Computed values

## Rb2SiGeH6 (Pm)
r2SCAN results
theoretical smallest valence-to-conduction band gap at the same k-point: 2.772 eV

## At2HLu (#194), at 4 gigapascals
HSE06+D3 results
theoretical smallest valence-to-conduction band gap at the same k-point: 3.389 eV

## Pt3S5Te (#8), ε_[010] = -1.5%, uniaxial
BEEF-vdW results
remark: doubtful: it relaxed to a cell whose proportions differ from the given one's by over 8%
theoretical smallest valence-to-conduction band gap at the same k-point: 0.742 eV

## KLuO2 (#194), shear strain of +4.5% between the [1-100] and [11-20] directions
HSE06 results
theoretical smallest valence-to-conduction band gap at the same k-point: 5.256 eV
total energy per atom referenced to zero strain: 7.682 meV per atom
shear stress: 3.553 GPa

## MgPbSr2Te4 (#10)
r2SCAN+rVV10 results
theoretical smallest valence-to-conduction band gap at the same k-point: 2.426 eV

## Na3BrF2 (P-3m1)
HSE06 results
theoretical smallest valence-to-conduction band gap at the same k-point: 3.887 eV

## ordered MgScMo0.5W0.5O4 (#12), ε_[010] = -0.75%, uniaxial
HSE06 results
remark: not the ground state
theoretical smallest valence-to-conduction band gap at the same k-point: 1.980 eV
largest atomic spin magnetic moment: 1.718 μ_B
total energy per atom referenced to zero strain: 0.452 meV per atom
σ (uniaxial, tension positive): -1.674 GPa

## Cu2HfSTe2 (#12)
HSE06 results
theoretical smallest valence-to-conduction band gap at the same k-point: 1.218 eV